Relaxed structures from a DFT study of Si on Al's site at the As core of the 90° Shockley partial in AlAs (F-43m)

They can include metastable forms and reference structures, such as a clean host or a free molecule. Learned potentials proposed many of the starting structures, and made any amorphous part.

The defect in the dipole's cell (Al287As288Si, charge -1), relaxed in r2SCAN:
576
Lattice="19.6482 -19.728 0.0167 22.0094 19.728 -0.0284 0 0 16.0645" pbc="T T T"
Al 22.734 -16.024 0.013
As 15.682 -13.557 0.009
As 22.635 -13.561 0.008
Al 18.008 -12.735 0.011
As 10.987 -10.278 0.018
As 17.979 -10.27 0.008
As 24.901 -10.249 0.003
Al 20.302 -9.451 0.008
As 20.338 -6.989 0.009
As 27.238 -6.995 0.009
Al 22.658 -6.163 0.007
Al 29.549 -6.192 0.033
Al 8.611 -6.127 0.015
As 36.261 -3.783 -0.004
As 8.517 -3.671 0.017
As 22.784 -3.701 0.007
As 29.635 -3.731 0.035
Al 3.813 -2.865 0.01
Al 18.209 -2.87 0.003
Al 25.107 -2.871 0.002
As 18.579 -0.428 -0.004
Al 1.101 0.416 0.015
Al 7.93 0.402 0.039
As 35.465 2.847 0.013
As 21.198 2.874 -0.003
Al 23.53 3.709 -0.007
Al 37.79 3.706 -0.011
Al 16.688 3.758 0.001
As 30.673 6.033 0
As 16.754 6.2 0.009
As 23.639 6.169 -0.002
Al 19.051 7.003 0.002
Al 25.971 6.982 -0.001
Al 32.99 6.955 -0.001
As 12.153 9.425 -0.008
As 26.002 9.447 -0.003
As 19.066 9.455 0.008
Al 14.454 10.227 0.028
Al 21.366 10.284 -0.003
Al 28.331 10.271 0.005
As 21.322 12.743 -0.006
As 28.3 12.738 -0.008
Al 16.711 13.497 0.001
Al 23.629 13.567 -0.012
As 23.511 16.026 -0.023
Al 18.868 16.84 -0.02
As 3.438 -0.418 0.073
Al 30.651 3.509 0.072
As 14.423 12.672 0.071
Al 31.94 -2.886 0.279
Al 13.974 0.615 0.252
As 32.556 -0.5 0.689
Al 11.65 0.606 1.361
As 34.763 -0.629 1.836
As 12.257 -3.579 1.859
As 10.969 2.933 1.922
As 16.976 -16.846 2.014
Al 19.288 -16.018 2.018
As 19.175 -13.559 2.016
As 26.066 -13.526 1.992
Al 14.477 -12.764 2.018
Al 21.486 -12.738 2.015
As 14.475 -10.28 2.013
As 21.452 -10.278 2.013
As 28.337 -10.278 2.001
Al 30.652 -9.522 2.014
Al 9.829 -9.407 2.028
Al 16.812 -9.449 2.017
Al 23.76 -9.449 2.014
As 30.645 -7.091 2.022
As 16.854 -6.98 2.022
As 23.79 -6.993 2.013
As 9.841 -6.912 2.02
Al 19.192 -6.162 2.018
Al 26.1 -6.184 2.011
Al 12.191 -6.063 1.952
As 5.031 -3.673 2.025
As 19.325 -3.699 2.023
As 26.195 -3.725 2.009
Al 35.148 -3.046 2.043
Al 21.665 -2.863 2.011
Al 28.504 -2.93 2.02
Al 14.7 -2.818 1.987
As 28.86 -0.479 1.964
As 22.004 -0.411 1.998
Al 17.542 0.408 2.034
Al 24.351 0.426 1.953
Al 39.312 0.425 1.967
As 4.228 2.869 2
As 17.768 2.869 2.009
As 24.694 2.875 1.995
Al 34.181 3.576 2.021
Al 20.07 3.704 2.009
Al 27.066 3.672 2.002
Al 6.491 3.754 1.964
Al 13.235 3.795 1.972
As 27.147 6.142 2.001
As 34.15 6.078 2.003
As 13.296 6.231 2.007
As 20.179 6.164 2.01
Al 29.506 6.921 2.016
Al 8.715 7.011 1.96
Al 15.603 6.991 2.016
Al 22.489 6.998 2.006
As 15.609 9.434 2.032
As 29.522 9.42 2.004
As 22.522 9.461 2.006
Al 17.905 10.256 2.016
Al 24.84 10.288 2.003
As 17.863 12.709 2.017
As 24.81 12.753 1.999
Al 20.152 13.551 2.003
Al 27.132 13.591 2
As 20.031 16.009 1.987
Al 22.319 16.849 1.983
As 21.986 19.303 1.984
Al 32.935 -6.302 2.128
Al 7.356 -2.793 2.059
As 15.268 -0.423 2.064
Al 4.645 0.422 2.055
As 7.025 -0.344 2.18
As 31.769 2.738 2.151
As 32.893 -3.879 2.268
Al 31.152 0.312 2.463
As 11.793 -0.39 3.676
Al 11.2 -2.761 3.928
As 38.128 -0.424 3.933
Al 27.71 0.406 3.907
Al 35.746 0.403 3.903
As 20.444 -16.853 4.024
Al 22.745 -16.026 4.028
As 15.679 -13.568 4.021
As 22.631 -13.569 4.023
Al 18.005 -12.742 4.022
Al 24.93 -12.744 4.017
As 10.991 -10.277 4.031
As 17.98 -10.279 4.02
As 24.886 -10.292 4.019
Al 20.303 -9.456 4.02
Al 27.19 -9.494 4.012
Al 13.315 -9.403 4.013
As 27.186 -7.056 4.021
As 20.343 -6.995 4.02
As 13.336 -6.912 3.993
Al 29.502 -6.335 4.028
Al 22.66 -6.163 4.018
Al 15.696 -6.124 4.028
Al 8.684 -6.01 4.03
As 29.49 -3.919 4.016
As 15.798 -3.657 4.038
As 22.785 -3.704 4.016
As 8.713 -3.494 4.037
Al 3.791 -2.874 4.022
Al 18.181 -2.853 4.027
Al 25.105 -2.878 4.011
As 3.443 -0.422 4.016
As 25.399 -0.423 3.985
Al 1.122 0.42 3.998
Al 14.09 0.391 4.039
Al 20.906 0.422 4.034
As 28.212 2.836 4.033
As 14.324 2.864 3.966
As 21.207 2.876 4.014
As 35.454 2.853 4.006
As 7.565 3.012 3.998
Al 16.622 3.687 4.008
Al 23.537 3.711 4.004
Al 37.791 3.696 3.986
Al 9.866 3.783 3.952
As 16.721 6.147 4.021
As 9.858 6.229 3.962
As 23.651 6.176 4.008
Al 12.156 7.015 4.011
Al 19.025 6.972 4.016
Al 25.984 6.999 4.006
Al 32.991 6.958 4.013
As 19.052 9.429 4.019
As 12.15 9.451 4.021
As 26.025 9.472 4.006
Al 21.354 10.269 4.014
Al 28.359 10.308 4.004
As 21.313 12.729 4.009
As 28.362 12.799 3.999
Al 16.722 13.492 4.041
Al 23.619 13.557 4.004
As 23.496 16.015 3.992
Al 18.881 16.85 3.993
As 36.291 -3.785 4.062
As 18.568 -0.41 4.085
Al 30.626 3.613 4.124
As 30.651 6.1 4.066
Al 14.464 10.206 4.052
As 14.448 12.637 4.095
Al 31.707 -3.044 4.265
Al 8.047 0.613 4.272
As 31.174 -0.635 4.822
Al 10.367 0.603 5.384
As 28.865 -0.622 5.801
As 34.813 -0.484 5.942
Al 39.309 0.418 5.941
As 10.98 2.936 5.939
As 16.96 -16.854 6.025
Al 19.279 -16.027 6.031
As 19.167 -13.566 6.032
As 26.064 -13.526 6.039
Al 14.513 -12.725 6.029
Al 21.481 -12.746 6.032
As 14.492 -10.253 6.018
As 21.444 -10.286 6.031
As 28.339 -10.277 6.022
Al 23.751 -9.459 6.025
Al 30.649 -9.503 6.048
Al 9.83 -9.402 6.037
Al 16.826 -9.441 6.027
As 16.868 -6.978 6.022
As 23.774 -7.006 6.029
As 9.84 -6.91 6.036
Al 19.203 -6.161 6.027
Al 26.085 -6.214 6.03
Al 12.189 -6.061 6.021
As 26.155 -3.764 6.03
As 5.008 -3.704 6.021
As 19.337 -3.703 6.023
As 12.247 -3.573 6.023
Al 28.466 -3.041 6.014
Al 21.675 -2.866 6.025
Al 35.125 -2.948 6.042
Al 7.321 -2.81 6.028
As 22.028 -0.418 6.029
Al 24.344 0.439 6.005
As 4.219 2.874 6.025
As 17.743 2.866 6.023
As 24.675 2.888 6.019
Al 13.267 3.726 5.984
Al 20.06 3.694 6.018
Al 27.029 3.704 6.012
Al 34.277 3.691 6.044
Al 6.491 3.753 6.032
As 13.291 6.178 6.006
As 20.173 6.157 6.024
As 27.132 6.17 6.022
As 34.198 6.159 6.021
Al 8.717 7.006 5.983
Al 15.594 6.969 6.034
Al 22.486 6.989 6.017
Al 29.475 6.988 6.044
As 22.518 9.451 6.02
As 29.51 9.466 6.025
Al 17.909 10.234 6.032
Al 24.837 10.275 6.015
As 17.879 12.682 6.035
As 24.8 12.737 6.009
Al 20.158 13.551 6.019
Al 27.121 13.568 6.002
As 20.042 16.013 6.003
Al 22.329 16.855 6.002
As 22.013 19.314 5.979
As 30.641 -7.066 6.059
Al 32.944 -6.3 6.114
Al 14.661 -2.794 6.065
As 6.75 -0.411 6.103
Al 4.477 0.411 6.062
Al 17.371 0.419 6.077
As 15.609 9.415 6.057
As 32.908 -3.863 6.199
As 14.987 -0.347 6.189
As 31.946 2.83 6.15
Al 32.592 0.445 6.487
As 10.222 -0.405 7.683
Al 10.836 -2.784 7.937
Al 27.916 0.417 7.917
Al 35.963 0.393 7.9
As 20.438 -16.855 8.04
Al 22.736 -16.024 8.044
As 15.682 -13.558 8.04
As 22.635 -13.562 8.04
Al 18.008 -12.735 8.042
Al 24.924 -12.7 8.033
As 10.99 -10.265 8.05
As 17.979 -10.27 8.04
As 24.899 -10.251 8.035
Al 20.302 -9.451 8.04
Al 27.21 -9.454 8.029
Al 13.325 -9.427 8.03
As 13.367 -6.953 8.008
As 20.34 -6.988 8.04
As 27.23 -7 8.04
Al 22.66 -6.16 8.039
Al 8.611 -6.123 8.047
Al 15.717 -6.147 8.033
As 36.279 -3.8 8.03
As 8.517 -3.667 8.049
As 15.85 -3.691 8.03
As 22.789 -3.697 8.037
Al 3.816 -2.867 8.042
Al 18.21 -2.869 8.036
Al 25.112 -2.864 8.03
As 18.578 -0.426 8.029
As 25.536 -0.416 7.956
As 38.27 -0.435 7.979
Al 1.108 0.415 8.047
Al 20.897 0.423 8.019
As 35.476 2.83 8.038
As 7.629 2.877 8.012
As 21.196 2.876 8.03
As 28.235 2.861 7.995
As 14.404 3.015 8.019
Al 23.526 3.713 8.027
Al 37.8 3.705 8.017
Al 9.884 3.766 7.954
Al 16.688 3.758 8.035
As 30.649 6.126 8.047
As 9.855 6.21 7.986
As 16.755 6.2 8.044
As 23.636 6.173 8.031
Al 12.161 6.984 8.015
Al 19.052 7.002 8.036
Al 25.967 6.987 8.033
Al 32.99 6.972 8.03
As 12.154 9.423 8.028
As 19.068 9.452 8.044
As 26 9.452 8.03
Al 21.368 10.282 8.031
Al 28.326 10.284 8.034
As 21.325 12.741 8.028
As 28.298 12.748 8.022
Al 16.719 13.482 8.035
Al 23.632 13.565 8.021
As 23.515 16.024 8.011
Al 18.884 16.829 8.014
Al 29.541 -6.213 8.06
As 29.605 -3.748 8.059
As 3.443 -0.419 8.105
Al 7.93 0.402 8.071
Al 30.628 3.643 8.094
Al 14.457 10.216 8.065
As 14.429 12.661 8.111
Al 31.923 -3.011 8.26
Al 13.974 0.616 8.286
As 32.488 -0.608 8.768
Al 11.65 0.606 9.395
As 34.789 -0.615 9.799
As 12.258 -3.575 9.891
As 16.986 -16.845 10.041
Al 19.296 -16.016 10.049
As 19.177 -13.557 10.047
As 26.067 -13.525 10.025
Al 14.48 -12.762 10.049
Al 21.488 -12.736 10.047
As 14.477 -10.278 10.044
As 21.454 -10.276 10.045
As 28.338 -10.275 10.033
Al 30.652 -9.517 10.048
Al 16.814 -9.447 10.049
Al 23.761 -9.447 10.046
As 23.79 -6.99 10.045
Al 19.194 -6.16 10.05
Al 26.1 -6.18 10.044
Al 12.193 -6.058 9.984
As 26.197 -3.719 10.038
Al 21.67 -2.861 10.042
Al 14.701 -2.816 10.02
As 28.843 -0.462 9.958
As 22.017 -0.41 10.025
Al 24.369 0.426 9.976
Al 39.326 0.428 10.007
As 4.228 2.869 10.033
As 10.969 2.933 9.956
As 17.769 2.869 10.043
As 24.696 2.877 10.025
Al 34.19 3.577 10.047
Al 20.071 3.704 10.044
Al 27.067 3.674 10.035
Al 6.491 3.755 9.997
Al 13.235 3.796 10.006
As 27.143 6.148 10.035
As 34.153 6.081 10.028
As 13.296 6.232 10.042
As 20.18 6.164 10.045
Al 8.716 7.012 9.993
Al 22.49 6.998 10.042
As 22.523 9.461 10.041
As 29.514 9.458 10.042
Al 24.841 10.288 10.039
As 24.811 12.753 10.034
Al 20.156 13.548 10.037
Al 27.132 13.592 10.036
As 20.037 16.005 10.025
Al 22.324 16.848 10.017
As 21.996 19.303 10.017
Al 9.83 -9.396 10.061
As 30.64 -7.083 10.058
As 16.856 -6.978 10.054
As 9.842 -6.903 10.053
As 5.032 -3.672 10.06
As 19.329 -3.697 10.055
Al 35.153 -3.045 10.054
Al 28.503 -2.915 10.053
Al 7.357 -2.792 10.092
As 15.269 -0.421 10.098
Al 4.646 0.422 10.089
Al 17.544 0.409 10.068
As 31.755 2.799 10.129
Al 15.604 6.99 10.052
Al 29.485 6.974 10.058
As 15.611 9.435 10.072
Al 17.907 10.255 10.052
As 17.866 12.708 10.056
Al 32.933 -6.305 10.16
As 7.025 -0.343 10.213
As 32.894 -3.87 10.294
Al 31.094 0.424 10.491
As 11.793 -0.389 11.71
Al 35.727 0.398 11.948
Al 24.931 -12.741 12.049
Al 27.192 -9.487 12.045
Al 13.319 -9.398 12.044
As 13.338 -6.908 12.025
As 22.789 -3.702 12.047
Al 25.109 -2.876 12.047
Al 11.201 -2.76 11.961
As 25.406 -0.421 12.012
As 38.127 -0.423 11.954
Al 1.122 0.42 12.035
Al 27.725 0.395 11.957
As 14.324 2.864 11.999
As 21.212 2.874 12.047
As 35.474 2.856 12.027
As 7.565 3.014 12.031
Al 16.622 3.687 12.042
Al 23.542 3.707 12.038
Al 37.811 3.701 12.016
Al 9.866 3.785 11.985
As 9.859 6.231 11.995
As 23.653 6.173 12.044
Al 12.156 7.019 12.044
Al 25.984 6.996 12.043
Al 32.998 6.967 12.039
As 26.025 9.47 12.043
Al 21.355 10.269 12.049
As 21.314 12.729 12.045
As 28.362 12.804 12.039
Al 23.62 13.558 12.039
As 23.497 16.015 12.029
Al 18.881 16.857 12.025
As 20.444 -16.852 12.058
Al 22.745 -16.025 12.061
As 15.684 -13.563 12.052
As 22.632 -13.567 12.055
Al 18.009 -12.738 12.054
As 10.995 -10.27 12.061
As 17.983 -10.275 12.053
As 24.888 -10.288 12.051
Al 20.305 -9.454 12.053
As 20.345 -6.993 12.052
As 27.188 -7.047 12.053
Al 29.501 -6.312 12.064
Al 22.661 -6.161 12.051
Al 15.698 -6.121 12.06
Al 8.684 -6.009 12.066
As 29.489 -3.889 12.056
As 36.28 -3.765 12.09
As 15.801 -3.655 12.07
As 8.714 -3.492 12.071
Al 3.792 -2.874 12.058
Al 18.184 -2.852 12.059
As 3.444 -0.422 12.051
As 18.575 -0.41 12.116
Al 14.09 0.391 12.072
Al 20.916 0.42 12.064
As 28.228 2.835 12.059
Al 30.635 3.661 12.124
As 16.722 6.147 12.056
As 30.649 6.135 12.084
Al 19.025 6.973 12.051
As 19.053 9.43 12.055
As 12.149 9.456 12.055
Al 14.461 10.219 12.086
Al 28.357 10.315 12.05
As 14.441 12.655 12.135
Al 16.716 13.507 12.071
Al 31.713 -3.018 12.288
Al 8.046 0.614 12.306
As 31.114 -0.599 12.754
Si 32.927 0.764 13.096
Al 10.367 0.603 13.417
As 28.814 -0.622 13.897
As 14.495 -10.247 14.049
As 34.805 -0.459 14.026
Al 24.356 0.433 14.041
Al 39.294 0.419 13.975
As 10.98 2.937 13.971
Al 13.267 3.727 14.016
Al 27.044 3.691 14.043
As 13.291 6.18 14.037
As 34.207 6.175 14.049
Al 8.718 7.01 14.015
Al 24.837 10.274 14.05
As 24.801 12.736 14.044
Al 27.121 13.568 14.041
As 20.034 16.018 14.038
Al 22.323 16.858 14.035
As 22.002 19.316 14.012
As 16.959 -16.851 14.062
Al 19.278 -16.027 14.065
As 19.167 -13.566 14.065
As 26.065 -13.523 14.072
Al 14.522 -12.717 14.061
Al 21.481 -12.746 14.064
As 21.444 -10.286 14.064
As 28.34 -10.272 14.054
Al 23.751 -9.46 14.058
Al 30.648 -9.492 14.08
Al 9.83 -9.408 14.071
Al 16.829 -9.437 14.059
As 30.638 -7.054 14.091
As 16.869 -6.976 14.054
As 23.772 -7.008 14.062
As 9.841 -6.914 14.069
Al 32.931 -6.26 14.148
Al 19.204 -6.16 14.059
Al 26.082 -6.216 14.066
Al 12.189 -6.062 14.054
As 26.15 -3.77 14.066
As 5.008 -3.704 14.057
As 19.338 -3.703 14.055
As 12.248 -3.574 14.056
Al 28.457 -3.032 14.073
Al 21.677 -2.867 14.057
Al 35.09 -2.941 14.069
Al 7.321 -2.81 14.062
Al 14.661 -2.794 14.097
As 6.749 -0.411 14.136
As 22.035 -0.42 14.062
Al 4.476 0.413 14.097
Al 17.374 0.418 14.108
As 31.99 2.791 14.073
As 4.219 2.875 14.059
As 17.745 2.865 14.055
As 24.685 2.883 14.052
Al 20.061 3.693 14.05
Al 34.299 3.714 14.06
Al 6.491 3.755 14.064
As 20.173 6.156 14.056
As 27.139 6.159 14.056
Al 15.593 6.974 14.065
Al 22.487 6.987 14.05
Al 29.486 6.965 14.088
As 15.608 9.421 14.087
As 22.519 9.45 14.054
As 29.514 9.45 14.064
Al 17.906 10.242 14.063
As 17.872 12.693 14.066
Al 20.154 13.556 14.051
As 14.989 -0.348 14.22
As 32.869 -3.82 14.254
As 10.221 -0.406 15.715
As 13.365 -6.958 16.041
Al 10.836 -2.786 15.969
As 25.519 -0.423 16.013
As 38.238 -0.425 16.007
Al 20.898 0.422 16.049
Al 27.898 0.395 15.989
Al 35.915 0.408 16.013
As 28.234 2.833 16.036
As 7.629 2.878 16.044
As 14.404 3.014 16.05
Al 9.884 3.767 15.985
As 9.855 6.211 16.017
Al 12.161 6.986 16.045
As 20.435 -16.854 16.075
Al 24.925 -12.699 16.066
Al 13.323 -9.433 16.063
Al 27.213 -9.449 16.063
Al 15.715 -6.15 16.065
As 15.849 -3.693 16.062
